Q: What does GGA-PBEsol give for BiGaS$_{3}$ [P2$_{1}$/m]?
A: The ⟨d⟩ from the Ga site to its 6 NNs is 2.610 Å.

Task: estimate the GGA-PBE result for GaSc$_{2}$AlN$_{4}$ [P2/m].
Answer: ⟨d⟩ from the Ga site to its 6 NNs 2.157 Å

Q: What does GGA-PBEsol give for YGaAlN$_{3}$ [C2/m]?
A: The ⟨d⟩ from the Ga site to its 6 NNs is 2.204 Å.

Task: estimate the GGA-PBE result for ordered Ga$_{0.75}$Al$_{0.25}$N [C2/m].
Answer: ⟨d⟩ from the Ga site to its 6 NNs 2.125 Å

Task: estimate the GGA-PBE result for Ge2Ga2Te5 [Cm].
Answer: ⟨d⟩ from the Ga site to its 6 NNs 2.949 Å

Task: estimate the GGA-PBE result for Y$_{4}$Sc$_{2}$InGaN$_{8}$ [Pm].
Answer: ⟨d⟩ from the Ga site to its 6 NNs 2.285 Å

Task: estimate the GGA-PBEsol result for Sc$_{4}$InGaN$_{6}$ [Cm].
Answer: ⟨d⟩ from the Ga site to its 6 NNs 2.203 Å

Task: estimate the GGA-PBEsol result for Sc4GaN5 [C2/m].
Answer: ⟨d⟩ from the Ga site to its 6 NNs 2.196 Å